At the PBE0 level, rock-salt CoO (Fm-3m) shows a TO phonon frequency at Γ of 345 cm⁻¹. When it is measured, the zone-centre TO phonon is 349 cm⁻¹ (infrared). According to r2SCAN+D4, rock salt CaSe (Fm-3m) has a TO phonon frequency at Γ of 183 cm⁻¹. In experiments on CaSe (Fm-3m), the zone-centre TO phonon is 168 cm⁻¹. At the BLYP level, rock-salt PbSe (Fm-3m) (remark: negative for an imaginary frequency, so the structure is unstable in this method) shows a TO phonon frequency at Γ of -37.8 cm⁻¹. Experiment gives it a zone-centre TO phonon of 44 cm⁻¹ (300 K). At the PBE+U level, Cu2CoSnS4 (I-42m) (remark: the highest polar mode's) shows a TO phonon frequency at Γ of 325 cm⁻¹. According to RPBE, ZnTe has a TO phonon frequency at Γ of 158 cm⁻¹. Experiment gives it a zone-centre TO phonon of 177 cm⁻¹ (zincblende, bulk sample). At the rev-vdW-DF2 level, cubic perovskite KMgF3 (remark: the highest polar mode's) shows a TO phonon frequency at Γ of 458 cm⁻¹. According to r2SCANh, RbClO3 (R3m) (remark: the highest polar mode's) has a TO phonon frequency at Γ of 977 cm⁻¹. At the r2SCAN+rVV10 level, rock salt MgS shows a TO phonon frequency at Γ of 244 cm⁻¹. Experiment gives MgS (Fm-3m) a zone-centre TO phonon of 237 cm⁻¹ (NaCl type). According to rVV10, LiH (Fm-3m) has a TO phonon frequency at Γ of 557 cm⁻¹. As measured, it has a zone-centre TO phonon of 583.97 cm⁻¹. According to r2SCAN+D3, wolframite-type MgWO4 (remark: the highest polar mode's) has a TO phonon frequency at Γ of 880 cm⁻¹. According to revTPSS, BN (F-43m) has a TO phonon frequency at Γ of 1024 cm⁻¹. In the lab, BN (F-43m) shows a zone-centre TO phonon of 1065 cm⁻¹ (zincblende, polycrystal, polished compact, damped oscillator fit, infrared reflectivity). At the r2SCAN+rVV10 level, AlAs shows a TO phonon frequency at Γ of 360 cm⁻¹. When it is measured, the zone-centre TO phonon is 361 cm⁻¹.